Calculated properties

[r2SCAN] MoWNa2O6 (Fm-3m, cubic): bulk modulus = 220 GPa
[r²SCAN+rVV10] Ca2GeSe3 (P-3m1): atomic volume = 25 Å3/atom
[r2SCAN] SnAl8Ba3Te16 (C2, monoclinic): ρ = 4.66 g/cm^3, decomposition energy (negative if stable) = 14 meV per atom, E_coh per atom = 3.58 eV per atom
[r2SCAN] TaW5 (Cmmm): shear elastic modulus = 142 GPa, Young modulus = 367 GPa
[r²SCAN+U] NiAs2O6 (P-31m, trigonal), (0001) surface plane: surface energy γ = 0.9 J m⁻²
[HSE06] WHfCu5LiTe8 (Imm2, orthorhombic): theoretical band gap including spin-orbit coupling = 1.10 eV, decomposition energy (negative if stable) = 34 meV per atom
[HSE06 with spin-orbit coupling where it matters, at 300 K] ThTeSe2 (Pm): m*_DOS,h (HSE06) = 2.12 m_e, conduction-band DOS effective mass from HSE06 = 1.74 m_e
[HSE06] AgMgVO4 (Pnma): enthalpy of formation = -2.1 eV per atom